Calculated properties

Formula & Symmetry & System & Functional & Remark & Result \\
\hline
nickeline (nickel arsenide) & P6$_{3}$/mmc, No. 194 & r2SCAN structure & LAK + Boltzmann transport with a constant mean free path & not checked against measurements; the lattice has imaginary phonons at 295 K in one or more functionals & transverse orbital magnetoresistance Δρ/ρ (averaged over three axes, with field times mean free path at 100 T nm) 0.75 %; transverse orbital magnetoresistance Δρ/ρ (averaged over three axes, with field times mean free path at 1000 T nm) 24 %; longitudinal orbital magnetoresistance Δρ/ρ (averaged over three axes, with field times mean free path at 100 T nm) 0.47 %; longitudinal orbital magnetoresistance Δρ/ρ (averaged over three axes, with field times mean free path at 1000 T nm) 9.6 % \\
P$_{2}$Rh$_{2}$Sr & I4/mmm, No. 139 & r2SCAN structure & r2SCAN+SOC & - & product ρλ of resistivity and mean free path (constant mean free path, along a) 12.6 ×10⁻¹⁶ Ω m²; product ρλ of resistivity and mean free path (constant mean free path, along c) 17.9 ×10⁻¹⁶ Ω m²; product ρλ of resistivity and mean free path (constant mean free path, from the conductivity's mean over directions) 14.0 ×10⁻¹⁶ Ω m² \\
two-atom system of uncharged Ne and Na in free space & - & lowest electronic state found & scalar-relativistic r2SCAN & - & highest occupied orbital energy (0.1 Å apart) -2.53 eV; highest occupied orbital energy (0.125 Å apart) -1.01 eV; highest occupied orbital energy (0.15 Å apart) -2.19 eV; highest occupied orbital energy (0.2 Å apart) -6.82 eV; highest occupied orbital energy (0.25 Å apart) -7.35 eV; highest occupied orbital energy (0.3 Å apart) -6.23 eV \\
clean Si(001)-2×1 & - & reaction PCl3(g) → PCl2* + Cl* (dissociative adsorption; the two halves go to opposite ends of two neighbouring dimers) at whichever two nearby dimer atoms give the lowest path (bare Si and bare Si), 2.36 nm² cell & r2SCAN+rVV10 & not checked against measurements & adsorption energy before reaction (negative if bound) -0.99 eV; reaction energy (from the separated reactants to the product) -2.94 eV; reaction energy (from the separated reactants to the product, at the best site found) -3.13 eV \\
clean AlN(10-10) & - & surface N atom (bonded to 4 Al; 0.1 Å below the adsorbate-free surface's top heavy atom) beside the adsorbed product of the step MoO2Cl2 → MoO2Cl* + Cl*, coverage 1.08 per nm² & HSE06 ΔSCF on r2SCAN+rVV10 geometries & its lab check passed, but had no case like this; the product may have lower forms & core-level N 1s binding energy (from the vacuum level of the adsorbate-free surface, calibrated to one measured line) 400.94 eV; core-level N 1s binding-energy shift (relative to the substrate's own line) -0.18 eV \\
wurtzite beryllia & P6$_{3}$mc, No. 186 & C$_{Be}$ defect, charge +2, no free-carrier scattering, 1e20 defects/cm³, averaged over directions & HSE06 (partly with r2SCAN force constants) + T-matrix and Boltzmann transport & the same calculation in r2SCAN missed its lab check on dopants that give free carriers & lattice thermal conductivity at 300 K (with only the defect's mass change) 371 W/(m K) \\
55.9°[110] (-1 1 11)/(-7 7 5) ATGB in fcc Cu & - & - & r2SCAN meta-GGA & a lower structure may exist & excess volume per area 0.17 Å; shortest Cu-Cu distance 2.36 Å \\
*CH$_{2}$NH → *CH$_{2}$N + *H over Ru(10-15) & - & - & optB88-vdW//rev-vdW-DF2 & the same calculation in rev-vdW-DF2 missed its lab check & activation barrier from the adsorbed reactant 1.18 eV; energy of the transition state relative to the gas-phase reactant -1.10 eV \\